First-principles data

aqueous [Ta(C6H5O3)(OH)4], distorted octahedral, singlet, ligand bound by 1 carbonyl O and 1 phenolic O; ligand, in any protonation state: maltolate | ωB97M-V/SMD//B3LYP-D4 with no outer waters | partial charge on Ta from IAO population analysis 1.99 e | intrinsic atomic orbital charge on the maltolate ligand -0.33 e | IAO charge per coordinated OH group (avg.) -0.41 e | IAO charge on the most positive H 0.421 e